formula & space group & theory & resistivity–mean free path product along the worst axis [×10⁻¹⁶ Ω m²] \\
\hline
Ti2TaC2 & C2/c & DFT-r2SCAN & 19.4 \\
Mg8Ga2Si & C2/m & DFT-r2SCAN & 19.1 \\
Sc2Ni3Ru & R-3m & DFT-r2SCAN & 13.3 \\
Y5Ni2Si & I4/mcm & DFT-r2SCAN & 27.6 \\
Zn4GaAl5 & C2/m & DFT-r2SCAN & 7.69 \\
Y3TiNi8 & R3m & DFT-r2SCAN & 26.0 \\
CaPtGe2 & Cmcm & DFT-r2SCAN & 34.2 \\
BaAu2SnSi & P4/nmm & DFT-r2SCAN & 21.9 \\
RhPdCu6 & P4/mmm & DFT-r2SCAN & 9.60 \\
Zr2TiNiPd3As4 & Pm & DFT-r2SCAN & 285 \\
LaNi2Ga4 & Pnma & DFT-r2SCAN & 32.2 \\
Y3Rh8In & R3m & DFT-r2SCAN & 19.4 \\
Mg7Pd & R-3m & DFT-r2SCAN & 15.1 \\
Zr2PdZn2 & C2/m & DFT-r2SCAN & 20.2 \\
AuZn6Ga12 & R-3 & DFT-r2SCAN & 16.8 \\
S phase (MgCuAl2) & - & DFT-r2SCAN & 16.1 \\